DFT results

Formula  Theory  Distance to the closest Rh atom at the transition state for the easiest surface hop [Å]  hTS of the easiest hop (zero at the clean surface's outermost atom) [Å]  Bader partial charge at the lowest-barrier hop's transition state [e]  Magnitude of the adatom's Hirshfeld spin moment at the transition state of the lowest-barrier hop [μ_B]
V/Rh(111) (single adatom)  PBEsol  2.13  1.58  0.92  0.00